Computed values

Co at the Σ7 (21-30)[0001] symmetric tilt grain boundary in hcp Ru, one solute atom per 0.61 nm² by DFT-r2SCAN (remark: not checked against measurements; the host has moments that may be an artifact) => solute segregation energy at the as-cleaved fracture surface, no redistribution to more stable sites, relative to a substitutional site in bulk Ru (negative means attraction to the surface) -0.75 eV